DFT results

Compound; Symmetry; Case; lab value; Method; Remark; Result
Ga2NP; P3m1; (11-20) face, 7.1 Å slab; -; vdW-DF2; doubtful: it includes the strain energy of another functional's geometry; E_surf 0.4 J/m2
NiCO3; R-3c; Cr substituting for Ni, 1 in 8; -; GGA-PBE; doubtful: the moment doesn't fit the electron count, so bands are partly filled on this k-mesh; "net spin magnetization integrated over the cell 1.694 μ_B; largest atomic spin magnetic moment 2.949 μ_B"
In2AsSb; P3m1; (11-20) surface, 6.7 Å film; -; RPBE; doubtful: it includes the strain energy of another functional's geometry; E_surf 0.2 J/m2
MoNbS8W2; P-6m2; phosphorus-on-sulfur substitution (site 1 of 4), 1 in every 24 substituted; -; PBE+D3(BJ); doubtful; density of electronic states g(E) within roughly 0.4 eV on either side of the Fermi level 0.264 states/eV per atom
ordered FeGe0.5Si0.5; P21; (100) face, 9.1 Å slab; -; GGA-PBE; -; net magnetization 0.6 μ_B/atom
C3N4Ti7; R3m; sulfur-on-nitrogen substitution (site 3 of 4), x_S = 8.33%; -; r²SCAN+rVV10; -; density of electronic states g(E) within roughly 0.4 eV on either side of the Fermi level 0.312 states/eV per atom
NaFeAs; -; (100) film, about 14 Å thick (on the ordered crystal's own axes); -; GGA-PBEsol; doubtful; density of electronic states g(E) within roughly 0.2 eV on either side of the Fermi level 0.822 states/eV per atom
Mg4Ni3; C2/m; (110) face, 11.4 Å slab; -; GGA-PBEsol; -; density of electronic states g(E) within roughly 0.2 eV on either side of the Fermi level 0.657 states/eV per atom
GeSi5; P3m1; (11-20) face, 7.8 Å thick hydrogen-passivated film; -; GGA-PBE; -; EA 3.5 eV
ordered Cd0.5Mg0.5Te; P3m1; -; -; GGA-PBE; -; average volume per atom 35 Å³ per atom
Nb4CNS2; P-3m1; -; -; GGA-PBE; -; lowest zone-center optical phonon frequency (negative if imaginary) 81.19 1/cm
ordered In0.2Al0.8P0.6As0.4; Cm; (010) face, 6.0 Å slab; -; GGA-PBE; -; ionization potential (IP) 5.4 eV
MgZn5O6; P3m1; neutral O vacancy (site 1 of 6), 36-atom cell; -; HSE06@PBE; -; "calculated maximum bandgap in the neighbourhood of the Fermi energy 2.369 eV; calculated HOMO-LUMO gap 2.369 eV"
AlSb; Cmcm; (100) face, 10.9 Å slab; -; r2SCAN meta-GGA; doubtful; density of electronic states g(E) within roughly 0.2 eV on either side of the Fermi level 0.450 states/eV per atom
AlN4Sc2Y; I-4m2; -; -; MACE-MPA-0+D3(BJ) (machine-learned potential); -; maximum zone-centre phonon frequency ω_max of the modelled cell 639.7 1/cm
DyAlO3; R-3c; -; DyAlO3 (perovskite, Pnma): formation enthalpy = -1794.6 kJ/mol (298 K); GGA-PBEsol; -; formation energy per atom -3.4 eV atom⁻¹
MgGeO3; C2/m; (100) surface, 11.6 Å film; -; GGA-PBEsol; doubtful: it includes the strain energy of another functional's geometry; E_surf 0.8 J/m2
HfVO4; P21; (001) surface, 14.9 Å film; -; GGA-PBEsol; -; net magnetization 0.2 μ_B/atom
ordered InSe0.5S0.5; P3m1; -; -; PBE+D3(BJ); -; average volume per atom 28 Å³ per atom
WC-type NNb; -; (11-20) face, 5.9 Å slab; NNb (phase not stated): work function = 3.92 eV; GGA-PBE; -; work function Φ 3.6 eV
CoB; -; (010) film, about 11 Å thick, with P for the outermost B; -; GGA-PBE; -; work function Φ 5.1 eV
1T-HfS2; P-3m1; -; a = 3.635 Å (CdI2 type), density = 6.03 g/cm³; PBE+D3(BJ); -; "cell parameter a 3.605 Å; unit-cell edge length c 5.747 Å; theoretical density 6.229 g/cm^3; average nearest-neighbor distance ⟨dNN⟩ 2.541 Å; average layer spacing d_avg 5.747 Å"
Ge2N4Si; P21/m; (010) face, 4.5 Å slab; -; WC; doubtful: it includes the strain energy of another functional's geometry; E_surf 2.4 J/m2
α-Ga2O3; R-3c; germanium-on-gallium substitution, x_Ge = 25%; -; LAK; doubtful: the moment doesn't fit the electron count, so bands are partly filled on this k-mesh; "net spin magnetization integrated over the cell 0.750 μ_B; largest atomic spin magnetic moment 0.272 μ_B"